When Hf substituting for Sc (next to 7 Ga) in Sc4PdGa3 (space group Pmm2) (1 in 16) is calculated with DFT-HSE06, the substitution energy E_sub is 0.5 eV.

We ran r2SCAN+D3(BJ) on a GaHgSbTe(11-20) slab (space group R3m, #160) (d_slab = 8.9 Å) and found that its valence band maximum below the vacuum level is 5.0 eV.

We ran TM on CSiV2 (space group P63/mmc, #194) and found that its N(E) within ~0.4 eV of E_F is 0.558 states/eV per atom.

We ran DFT-r2SCAN on a (111)-oriented slab of FeGa6Y2 (slab thickness of about 15 Å, surface indexed in the ordered cell) and found that its N(E) within ~0.2 eV of E_F is 0.311 states/eV per atom, its spin polarization near the Fermi level is -6.08 % and its maximum local spin moment is 2.466 Bohr magnetons.

We ran DFT-PBEsol on GeIrMn2Sc3Sn2 (space group Pm, #6) and found that its magnetization M is 0.6 μ_B/atom.

When P substituting for Ge (site 7 of 7) in Ge7Si5C2 (space group R3m) (14.3% P) is calculated with GFN1-xTB (tight binding), the N(E) within ~0.4 eV of E_F is 0.220 states/eV per atom.

When Al8W3 (space group C2/m, #12) is calculated with DFT-r2SCAN, the N(E) within ~0.4 eV of E_F is 0.180 states/eV per atom.

We ran HISS+SOC on a (010)-oriented slab of Rh3ScY2 (thickness ≈ 14 Å, indexed as {110} in the underlying cubic cell, Ir substituted for the outermost Rh) and found that its work function Φ is 3.5 eV.

We ran DFT-HSE06 on Cd2OSe (space group I-42d, #122) and found that its V/N is 22 Å³ per atom.

When a neutral Ti vacancy in Ba2Ti2O5 (space group P4/mmm) (36-atom cell, from the pure elements) is calculated with DFT-r2SCAN, the formation energy is 3.0 eV.

When the (001) surface of Zr2VMnGe2 (space group P-4m2) (14.1 Å film) is calculated with PET-OMat-S (machine-learned potential), the γ_surf is 1.5 J/m².

We ran PBEsol+DMFT on Si substituting for B in MnB2GeO6 (space group R-3) (1 in 8) and found that its long-time d-shell moment in the paramagnet (maximum over sites) is 4.871 Bohr magnetons and its maximum equal-time d-shell moment is 4.884 Bohr magnetons.